Calculated properties

Within PBEsol on HSE06 geometries, a Niᵢ center in monoclinic hafnium dioxide (charge -1, spin 1/2, about C1 symmetry, nucleus: Hf with 7 O at 2.04 to 2.29 Å, 4.24 Å from the atom with the most spin) (remark: hardly checked against measurements for such a metal; this charge is never the stable one; the orbital term is left out, and may be large; the isotropic part lacks core polarization) is found to have an isotropic hyperfine coupling constant of ¹⁷⁷Hf of 52.2 MHz and a ¹⁷⁷Hf dipolar HFC A_dip (A∥ = A_iso + 2A_dip) of 1.28 MHz.